Simulation summary

Compound  Symmetry  Case  Method  Remark  Result
V₇In₈CoO₃₂  Fmm2, #42  -  HSE06  -  calculated band gap E_g 1.84 eV
Sc2GeSe4  Fd-3m  -  r²SCAN+rVV10  -  compression modulus 57 GPa
YEu₂  I4/mmm, #139  -  r²SCAN+rVV10  -  volume per atom 37.5 Å3/atom
K₂CaSe₂O₆  R3̄m, #166  -  r²SCAN+rVV10  -  volumetric mass density 3.46 g/cm³; E_hull (compound itself excluded from the hull) -6 meV per atom; atomization energy per atom 4.27 eV atom⁻¹
Ag₂GeSeS₂  Cmc2₁, #36  -  r²SCAN+rVV10  -  net magnetic moment μ 0.00 Bohr magnetons per atom
(112̄0) W₅Nb₃ surface  R3m, #160  -  r2SCAN  on (11−20), next to Nb and W  r2SCAN final-state (FS) energy of H₂ split into neighbouring adsorbates -1.84 eV
(0 1 2) PdNi₃Ge₄ surface  P2₁/m, #11  spin polarization neglected  r2SCAN  -  workfunction 4.72 eV
CsSbTeO₆  Imma, #74  -  HSE06  -  calculated minimum direct band gap 3.00 eV